{"formula": "copper (Cu)", "sg": "#225", "case": "freestanding 0.54 nm (100) film, 3 atomic layers, 300 K, current along [001]", "xc": "RPBE on rescaled r²SCAN geometries", "remark": "not checked against measurements", "ballistic conductance per width G/W at -0.2 eV relative to the Fermi level [G₀/nm]": 8.03, "ballistic conductance per width G/W at -0.1 eV relative to the Fermi level [G₀/nm]": 7.98, "ballistic conductance per width G/W at +0.1 eV relative to the Fermi level [G₀/nm]": 8.34, "ballistic conductance per width G/W at +0.2 eV relative to the Fermi level [G₀/nm]": 8.37}
{"formula": "a-InGaZnO4 (low density, 4.75 g/cc)", "case": "O atom (bonded to 2 Ga and 1 Zn; 3.03 Å from the defect) at interstitial H (charge -1; as H on metal; nearest metals In at 1.7 Å, Ga at 2.8 Å, Ga at 3.5 Å and Zn at 3.7 Å)", "xc": "r²SCAN", "remark": "not checked against measurements; a learned potential made the glass; usually not the lowest form at this charge; without the cell's charged background, about 0.2 eV higher per unit of positive charge; with the core hole its sign may differ", "initial-state O 1s core-level binding energy shift relative to the O average in the defect-free film [eV]": 0.33, "initial-state O 1s core-level binding energy shift relative to the same atom in the defect-free structure [eV]": -0.15}
{"formula": "NiSi2", "sg": "Fm-3m", "xc": "RPBE + defect scattering theory", "remark": "not checked against measurements; the real crystal may never be dilute in its defects", "ρ0 per at.% excess Si (dilute limit, Ni vacancies) [micro-ohm cm]": 20.1}
{"formula": "wurtzite GaN alloyed with B at 4.17% of the cation sites", "case": "(0001) film at 0% biaxial strain, one quasi-random Ga46B2N48 cell, uniform polarization reversal through the layered hexagonal structure", "xc": "LDA", "Psp (half the switching charge along c) [μC/cm²]": 139.0}
{"formula": "monoclinic ZrO2", "sg": "P21/c", "case": "N on O's site next to a vacancy of O, in its lowest form at each charge", "xc": "DD-r²SCAN", "remark": "its two charges lie on unlike sites or axes; not checked against measurements", "transition level ε(0/−) measured from the VBM [eV]": 4.88, "pressure coefficient of ε(0/-1) − EV [meV/GPa]": 7, "d[EC − ε(0/-1)]/dP [meV/GPa]": -6}
{"formula": "amorphous indium-gallium oxide (3:1 In:Ga)", "case": "In atom (neighbours O at 2.02, 2.03, 2.04 and 2.06 Å; nearest metal Ga at 3.42 Å; 2.32 Å from the defect) at an O vacancy (charge +1; the missing O was bonded to 2 In and 1 Ga; nearest metals Ga at 2.0 Å, In at 2.3 Å, In at 2.4 Å, Ga at 2.9 Å and In at 3.5 Å)", "xc": "LAK on r²SCAN geometries", "remark": "not checked against measurements; a learned potential made the glass; it may ionize in a larger cell; the isotropic part lacks core polarization; this form is never the stable one in HSE06", "isotropic hyperfine interaction with the indium-115 nucleus [MHz]": 153, "¹¹⁵In hyperfine interaction along the principal axis of weakest coupling [MHz]": 145, "A_mid(¹¹⁵In) (hyperfine principal value of intermediate magnitude) [MHz]": 146, "¹¹⁵In A-tensor principal value (largest by absolute value) [MHz]": 168}
{"formula": "amorphous oxide with a metal composition of In:Ga:Zn = 2:1:2", "case": "O atom (bonded to 1 In, 1 Ga and 2 Zn at 1.87 to 2.21 Å), defect-free, quenched sample 2", "xc": "r²SCAN with semicore states", "remark": "such values missed their lab check; a learned potential made the glass", "NQCC C_Q for ¹⁷O [MHz]": 2.69}
{"formula": "the reaction Co(tmeda)Cl* + Al(CH3)3Cl* → Co(tmeda)(CH3)Cl* + Al(CH3)2Cl* on Al/Co-terminated CoAl(110)", "case": "tmeda: tetramethylethylenediamine", "xc": "rev-vdW-DF2", "remark": "this method puts whole depositions too far uphill", "reaction energy with each species adsorbed separately [eV]": -0.32}
{"formula": "interstitial C at the (8 -9 1 12)/(3 2 -5 -18) asymmetric grain boundary (64°) of hcp Ru", "case": "site ranked 66 of 106 from the most stable by a learned potential, 0.8 solute atoms per nm²", "xc": "LAK + Landauer transport", "remark": "the same calculation in r2SCAN missed its lab check on pure metals' clean boundaries", "solute-induced increase in specific grain boundary resistance [fΩ m²]": -0.015, "resistance-area product [fΩ m²]": 0.683, "average reflection probability R for electrons incident from the (8 -9 1 12) grain [%]": 53.2, "average reflection probability R for electrons incident from the (3 2 -5 -18) grain [%]": 55.2, "conductance per area from the Landauer formula [×10¹⁵ S/m²]": 0.7933}
{"formula": "bare β-Mo2N(001)", "xc": "r²SCAN ΔSCF on r²SCAN+rVV10 geometries", "remark": "its lab check passed, but had no case like this", "EB(N 1s) in the bulk (interior line, EF = 0, calibrated to one experimental peak) [eV]": 398.02}
{"formula": "gaseous IrClBr2", "case": "name: dibromochloroiridium", "xc": "ωB97X-D3(BJ)", "net atomic charge of iridium in the Hirshfeld scheme [e]": 0.21, "net atomic charge of chlorine in the Hirshfeld scheme [e]": -0.10, "minimum Hirshfeld charge on a single Br atom [e]": -0.06, "maximum Hirshfeld partial charge among the Br atoms [e]": -0.05, "Ir Hirshfeld spin population": 1.35, "Cl Hirshfeld spin population": 0.25}
{"formula": "process e⁻ + PH(SiH3) → PH + SiH3⁻ (dissociative attachment, gas phase)", "xc": "r²SCAN-D4//ωB97X-D3(BJ)", "remark": "not checked against measurements", "thermodynamic threshold energy at 0 K [eV]": 1.47}
{"formula": "beta-silicon nitride", "case": "(P_Si + Va_N) complex, in its lowest form at each charge", "xc": "HSE", "remark": "not checked against measurements", "transition level ε(2+/0) measured from the VBM [eV]": 1.75, "pressure coefficient of ε(+2/0) − EV [meV/GPa]": -6, "d[EC − ε(+2/0)]/dP [meV/GPa]": 20}
{"formula": "gaseous MoCpCl(CO)2", "case": "name: dicarbonylchloro(cyclopentadienyl)molybdenum", "xc": "binary-encounter-Bethe (BEB) theory on Hartree-Fock orbitals with an ωB97M-V threshold", "remark": "not checked against measurements; Hartree-Fock's electronic state may differ from DFT's; a ground state's spin is unsure", "peak electron-impact TICS [Å²]": 23.1, "energy of the electron-impact ionisation cross-section maximum [eV]": 78}
{"formula": "electron-induced loss of a singly charged fluorine cation from gas-phase NbF2Cl3 leaving neutral NbFCl3 and 2 free electrons", "xc": "r²SCAN-D4//ωB97X-D3(BJ)", "remark": "not checked against measurements", "thermodynamic threshold energy at 0 K [eV]": 22.52}
{"formula": "a 3-atom W cluster on α-cristobalite SiO2(101) with 4.9 Si-CH3 per nm²", "case": "unreacted with the surface", "xc": "GGA-PBEsol", "remark": "the same calculation in r2SCAN+rVV10 missed its lab check; rests on an intact structure that is metastable against reacting with the surface; the flat form isn't level", "energy of the heaped or upright form less the flat-lying form [eV]": -0.55}